a vacuum-separated HfO2 (110) slab containing 2 cation planes and constructed from the tetragonal structure (space group P42/nmc) (indexed on a 3.6 × 3.6 × 5.2 Å cell, bare, held to its symmetry) was studied in r²SCAN+rVV10 (remark: not checked against measurements; keeps its phase only while its symmetry is held), where its effective coordination number in cation layer 1 (counted from the surface, mean of both faces) equals 4.7. Within r²SCAN+rVV10, an isolated slab with 5 metal-atom layers built from bulk non-polar Pbcn ZrO2 in the (001) orientation (indexed on a 5.0 × 5.6 × 5.2 Å cell, bare) (remark: not checked against measurements; the Pbcn crystal isn't quite a minimum) is found to have an effective coordination number in cation layer 1 (counted from the face with the higher vacuum level) of 4.9, an effective coordination number in cation layer 2 (counted from the face with the higher vacuum level) of 6.2, an effective coordination number in cation layer 3 (counted from the face with the higher vacuum level) of 6.1, an effective coordination number in cation layer 4 (counted from the face with the higher vacuum level) of 5.8 and an effective coordination number in cation layer 5 (counted from the face with the higher vacuum level) of 4.6. Within r²SCAN+rVV10, a freestanding (100)-oriented antipolar Pbca Hf0.5Zr0.5O2 thin film with a thickness of 6 cation layers (indexed on a 10.0 × 5.2 × 5.1 Å cell, Hf and Zr in alternate planes, at -1.5% biaxial strain, bare) (remark: not checked against measurements) is found to have an effective coordination number in cation layer 1 (counted from the face with the higher vacuum level) of 5.0, an effective coordination number in cation layer 2 (counted from the face with the higher vacuum level) of 5.9, an effective coordination number in cation layer 3 (counted from the face with the higher vacuum level) of 6.9, an effective coordination number in cation layer 4 (counted from the face with the higher vacuum level) of 6.9, an effective coordination number in cation layer 5 (counted from the face with the higher vacuum level) of 6.9 and an effective coordination number in cation layer 6 (counted from the face with the higher vacuum level) of 5.5.